| Compound | Space group | System | Functional | Volume per atom [A^3/atom] |
|---|---|---|---|---|
| ordered In0.5Ga0.5S0.5Te0.5 | Ima2 | 4.5 GPa | LAK | 26.3 |
| Mg2SnO4 | Cmc21 | - | hybrid DFT (HSE06) | 10.7 |
| ordered In0.75Ga0.25As0.5Sb0.5 | Pmm2 | - | DFT (r2SCAN) | 30.2 |
| V3FeCo4 | I4/mmm | at 5 GPa | MACE-MPA-0 (machine-learned potential) | 11.1 |